DFT results

orthorhombic Nb$_{2}$PS in Pmm2, #25 | DFT-r2SCAN | density 6.53 g/cm³ | energy above competing phases 26 meV/atom | cohesive energy 5.94 eV/atom | states at Fermi level 0.50 per eV per atom
orthorhombic TiCoB$_{3}$ in Cmcm, #63 | DFT-r2SCAN | density 5.66 g/cm³ | energy above competing phases 34 meV/atom | cohesive energy 6.35 eV/atom | states at Fermi level 0.17 per eV per atom
orthorhombic ZnInNS in Pna2$_{1}$, #33 | DFT-r2SCAN | density 5.37 g/cm³ | cohesive energy 3.37 eV/atom
monoclinic Ta$_{7}$C$_{3}$ in C2/m, #12 | DFT-r2SCAN | density 15.10 g/cm³ | energy above competing phases 40 meV/atom | cohesive energy 8.44 eV/atom | states at Fermi level 0.26 per eV per atom
rhombohedral perovskite LaAlO$_{3}$ | DFT-PBEsol | density 6.58 g/cm³ | energy above competing phases -85 meV/atom; vs observed: density 6.532 g/cm³ (perovskite, from unit-cell volume)
orthorhombic Ti$_{5}$Si$_{4}$ in Pnma, #62 | DFT-r2SCAN | density 4.30 g/cm³ | energy above competing phases -17 meV/atom | cohesive energy 5.49 eV/atom | states at Fermi level 0.52 per eV per atom; vs observed: Ti5Si4 (tetragonal, P41212): density 4.25 g/cm³
Fe6Be2N in Fm-3m | DFT-r2SCAN | density 6.43 g/cm³ | energy above competing phases 369 meV/atom | cohesive energy 4.48 eV/atom | states at Fermi level 0.45 per eV per atom
tetragonal LaRhSiO in P4/nmm, #129 | DFT-r2SCAN | density 6.55 g/cm³ | energy above competing phases 18 meV/atom | cohesive energy 6.36 eV/atom | states at Fermi level 0.32 per eV per atom